DFT results

compound & symmetry & case & functional & remark & result & measured \\
\hline
monoclinic Mg₂As₂O₇·2H₂O & P2₁/c, #14 & interstitial N atom & r2SCAN & - & change in the cell's net magnetic moment due to a single nitrogen interstitial 1 μB & - \\
tetragonal HgCu₂O₄ & I4₁/a, #88 & - & r²SCAN+rVV10 & - & equilibrium crystal shape (ECS) elongation 1.19; particle flatness (Wulff model) 1; weighted surface energy of the Wulff shape 1.38 J/m^2; nanoparticle formation energy (size 5 nm) -0.494 eV/atom & - \\
monoclinic Ti₅N₂ & C2/c, #15 & (211̄) face & PBEsol & - & workfunction 3.3 eV & - \\
Y3In5S12 & P21/m & - & r²SCAN+rVV10 & - & volumetric mass density 4.57 g/cm3; formation energy ΔE_cp relative to the most competing phases 5 meV per atom; cohesion energy 4.55 eV/atom & - \\
rutile SnO2 & P42/mnm & - & DD-r²SCANH with spin-orbit coupling & - & calculated band gap 4.0 eV & band gap = 3.5 eV (n-type electrode) \\
orthorhombic MgCuO₂ & Cmme, #67 & - & r2SCAN & - & ΔE_f -1.9 eV/atom & - \\
monoclinic AgBa₆O₂ & C2/c, #15 & - & r²SCAN+rVV10 & - & ΔE_f -1.3 eV/atom & - \\
GeSi2Se6 & Ibam & - & r²SCAN+rVV10 & - & ΔE_f -0.4 eV/atom & - \\
rhombohedral BSe (boron monoselenide) & R3̄m, #166 & - & HSE06 & - & calculated band gap 2.6 eV & - \\
orthorhombic Au₂LiNaGe₂ & Pmn2₁, #31 & (011) face & r2SCAN & on the Li2AuGe side of (011), next to Ge & r2SCAN H₂(g) dissociative chemisorption barrier 0.66 eV; E_a(H₂* dissociation, r2SCAN) 0.76 eV; r²SCAN transition state energy for dissociative chemisorption of H₂ 0.66 eV; r2SCAN final-state (FS) energy of H₂ split into neighbouring adsorbates 0.08 eV & - \\
orthorhombic Sc₄As₃Se & Cmmm, #65 & - & a learned potential, at 300 K with vibrations, on a structure that the potential relaxed and DFT didn't & - & MLIP atomic volume at 300 K with phonon contributions 20.31 A^3/atom & - \\
rhombohedral Ni₄Ti₃Mg & R3̄m, #166 & - & r2SCAN & the magnetic order is undecided & maximum local magnetic moment 0.20 μB; net magnetization 0.00 T; modulus of the electron spin polarization P(E_F) 0.00 %; magnetic energy difference ΔE = E_other − E_FM (lowest-energy other order) -1 meV per magnetic atom & - \\
tetragonal TiTbPH & P4/nmm, #129 & - & r2SCAN & - & volumetric mass density 6.58 g/cm3; electronic DOS g(E_F) 0.347 per eV per atom & - \\
triclinic Dy₆Pr₁₇SbO₃₆ & P1, #1 & gap: G0W0 & the Bethe-Salpeter equation (on r²SCAN's bands) & - & S_1 exciton binding energy (BSE) 0.614 eV; first bright exciton's total oscillator strength 0.24 per nm³; f_osc (first bright exciton, optimal polarization) 0.7 per nm³; energy of the lowest singlet exciton relative to the lowest triplet 749.7 meV & - \\
trigonal MnZn₃S₄ & P3m1, #156 & - & r²SCAN+rVV10 & - & magnetic moment per atom 0.0 μB/atom & - \\
cubic ordered Ba₀.₁₂₅Ca₀.₈₇₅F₂ & Fm3̄m, #225 & - & PBE0 & - & V/N 14 A^3/atom & - \\
orthorhombic MgSc₂ & Cmcm, #63 & - & r2SCAN & - & volumetric mass density 2.64 g/cm3; formation energy ΔE_cp relative to the most competing phases 6 meV per atom; cohesion energy 3.28 eV/atom; electronic DOS g(E_F) 0.88 per eV per atom & - \\
Hf3SiN2 & P63/mmc & - & PBEsol & - & volumetric mass density 12.19 g/cm3; formation energy ΔE_cp relative to the most competing phases 117 meV per atom; electronic DOS g(E_F) 0.27 per eV per atom & - \\
monoclinic PdBe₃₅Se₃₆ & Cm, #8 & - & r2SCAN & - & magnetic moment per atom 0.0 μB/atom & - \\
rhombohedral ordered Mg₀.₅Hg₀.₅Te & R3m, #160 & - & r²SCAN+rVV10 & no self-trapped carrier was found & stabilisation energy of the self-trapped hole relative to the delocalised hole 0.00 eV & - \\
triclinic RhNi₁₅Si₈O₃₂ & P1̄, #2 & - & r²SCAN+U & - & magnetic moment per atom 0.0 μB/atom & - \\
tetragonal Zn₂GeSiP₄ & I4̄, #82 & - & r2SCAN & - & magnetic moment per atom 0.0 μB/atom & - \\
tetragonal Au₃Cu₂ & I4/mmm, #139 & - & r2SCAN & - & G-modulus 28 GPa; modulus of elasticity in tension 79 GPa & - \\
cubic Zn₂Ti₃O & P4₁32, #213 & - & r2SCAN & - & V/N 13 A^3/atom & - \\